Computed values

crystal & symmetry & system & method & calculated bandgap energy [eV] & experimental value \\
\hline
Mo2GaC & R3m & (11-20) surface, 7.5 Å film & HSE06 hybrid DFT & 0.00 & bulk Mo2GaC (MAX phase): band gap = 0 eV (a metal, no gap) \\
FeBiO4 & Cmmm & - & r2SCAN meta-GGA & 0.00 & - \\